Calculated properties

## amorphous SiO<sub>2</sub> with 4.1 OH/nm², reaction O-[C4H12NSi]* + HfI4 → O-HfI3* + [C4H12NSi]I at a full inhibitor layer of bis(dimethylamino)dimethylsilane (bound by SiMe2(NMe2)2 + H* → SiC4H12N* + C2H7N; 2.1 per nm²), less one molecule per cell,, 1.45 nm² surface unit cell
rev-vdW-DF2//r²SCAN+rVV10 results
remark: not checked against measurements; one patch of a glass that a learned potential made; the reference layer relaxed to a lower form; the slab has a lower form
transition-state energy relative to the separated reactants: 1.05 eV
transition-state energy relative to the adsorbed state: 1.57 eV
energy of the adsorbed products relative to the separated reactants: -0.13 eV
energy of the separated products relative to the separated reactants: 0.39 eV